Simulation summary

[RPBE//rev-vdW-DF2] HCOOH* + Cl* → HCOO* + HCl* on Rh(111) predosed to 6.0 Cl per nm², slab area 1.01 × 10⁻¹⁴ cm² per cell: ETS − EIS, with the reactants adsorbed separately as the initial state = 1.03 eV, transition-state energy relative to the separately adsorbed products = 0.52 eV, ΔETS relative to the clean surface (gas-phase reference for both) = 1.02 eV
[RPBE//rev-vdW-DF2] N2H4* + F* → NH2NH* + HF* on Ir(211) (remark: the top lies below the separated reactants or products): ETS − EIS, with the reactants adsorbed separately as the initial state = 0.25 eV
[optB88-vdW//rev-vdW-DF2] CH2CH* + O* → CH2C* + OH* on Mo(110) (remark: the same calculation in rev-vdW-DF2 missed its lab check): ETS − EIS, with the reactants adsorbed separately as the initial state = 1.54 eV
[optB88-vdW//rev-vdW-DF2] the reaction RuCl2(CO)3* + BH2* → RuCl(CO)3* + BH2Cl* on Ru(0001) (remark: the same calculation in rev-vdW-DF2 missed its lab check; only an estimate, as no saddle converged): ETS − EIS, with the reactants adsorbed separately as the initial state = 0.53 eV